First-principles data

Task: estimate the DFT (r2SCAN) result for a W_{Nb} center (site 4 of 4) in tantalum niobium carbide Ta2Nb4C3 (Cm) (1 in every 12 substituted).
Answer: substitution energy 0.7 eV

Q: What does DFT (LDA) give for a Pt_{Sn} center in stannite Cu2HgSnSe4 (1 in every 4 substituted) (remark: doubtful: it includes the strain energy of another functional's geometry)?
A: The substitution energy is 2.0 eV.

Task: estimate the DFT-PBEsol result for a Ta_{Mo} center in hafnium molybdenum silicide HfMoSi (P31m) (1 in every 9 substituted).
Answer: substitution energy 0.2 eV

Task: estimate the DFT (r2SCAN) result for a Sn_{C} center (site 3 of 3) in ordered Ge0.75Si0.25C (Cm) (1 in every 16 substituted).
Answer: substitution energy 2.7 eV

Task: estimate the DFT (LDA) result for W substituting for Ti (next to 1 Rh and 12 Ti) in Ti5Rh (P4/mmm) (1 in 20) (remark: doubtful: it includes the strain energy of another functional's geometry).
Answer: substitution energy 0.0 eV

Q: What does DFT-PBEsol give for Te substituting for Sn in pyrite-type SnO2 (Pa-3) (1 in 8)?
A: The substitution energy is 2.5 eV.

Q: What does DFT-PBEsol give for a P_{N} center in zirconium indium nitride Zr3InN (Cmcm) (1 in every 6 substituted)?
A: The substitution energy is 1.6 eV.

Q: What does r2SCAN+rVV10 give for a Li_{Mg} center in MgPt3 intermetallic (Cmmm) (1 in every 8 substituted)?
A: The substitution energy is 0.5 eV.

Task: estimate the DFT-PBEsol result for a H_{O} center (next to 2 Si) in K2NiF4-type C2S (I4/mmm) (1 in every 20 substituted).
Answer: substitution energy 6.6 eV

Q: What does r2SCAN+rVV10 give for a Sn_{Ga} center in Fe4CoGa intermetallic (P4/mmm) (1 in every 4 substituted)?
A: The substitution energy is 1.2 eV.

Task: estimate the rVV10 result for a Fe_{Mn} center in manganese ditelluride (P-3m1) (1 in every 9 substituted).
Answer: substitution energy 0.6 eV

Q: What does hybrid DFT (HSE06) give for a Bi_{Si} center (6-fold site) in benitoite-type BaSi4O9 (1 in every 8 substituted) (remark: doubtful: it includes the strain energy of another functional's geometry)?
A: The substitution energy is 6.8 eV.

Task: estimate the DFT-PBEsol result for a S_{Te} center in strontium bismuth telluride Sr4BiTe3 (Pm-3m) (1 in every 12 substituted).
Answer: substitution energy -0.5 eV

Task: estimate the rev-vdW-DF2 result for a Br_{I} center in NaH2I (P2_1/m) (1 in every 8 substituted).
Answer: substitution energy -0.5 eV

Q: What does PET-OMat-S (machine-learned potential) give for a Co_{Ti} center (7-fold site) in titanium telluride Ti5Te4 (I4/m) (1 in every 15 substituted)?
A: The substitution energy is 0.8 eV.

Q: What does r2SCAN+rVV10 give for Ni substituting for Pb in rock-salt PbSe (Fm-3m) (1 in 16) (remark: doubtful: it includes the strain energy of another functional's geometry)?
A: The substitution energy is 1.9 eV.

Task: estimate the MACE-MPA-0 (machine-learned potential) result for an Ag_{Mg} center (site 3 of 3) in Mg3Cd3S5Se (Pm) (1 in every 6 substituted).
Answer: substitution energy 2.9 eV

Q: What does AM05 give for a W_{Pd} center in B20 PdAl (1 in every 16 substituted) (remark: doubtful: it includes the strain energy of another functional's geometry)?
A: The substitution energy is 3.5 eV.

Task: estimate the PET-OMat-S (machine-learned potential) result for a Br_{S} center (site 1 of 7) in ordered MoVS3.5Se0.5 (P1) (1 in every 14 substituted) (remark: doubtful: it includes the strain energy of another functional's geometry).
Answer: substitution energy 0.1 eV

Q: What does MACE-MPA-0 (machine-learned potential) give for vanadium replacing Ti in ScHf2Zr4Ti intermetallic (P4/mmm) (1 in every 4 substituted)?
A: The substitution energy is 0.6 eV.

Task: estimate the DFT (LDA) result for a Li_{Sc} center in discandium carbide (P-3m1) (1 in every 18 substituted) (remark: doubtful: it includes the strain energy of another functional's geometry).
Answer: substitution energy 1.5 eV

Q: What does PET-OMat-S (machine-learned potential) give for a W_{Cr} center in copper chromium selenide Cu4CrSe4 (I-42m) (1 in every 4 substituted)?
A: The substitution energy is 1.2 eV.

Task: estimate the hybrid DFT (HSE06) result for a Cs_{Ba} center in BaRhCu2 intermetallic (R3m) (1 in every 8 substituted).
Answer: substitution energy 1.8 eV

Q: What does hybrid DFT (HSE06) give for a Cu_{Co} center in cobalt nickel arsenide CoNiAs (F-43m) (1 in every 8 substituted) (remark: doubtful)?
A: The substitution energy is -3.3 eV.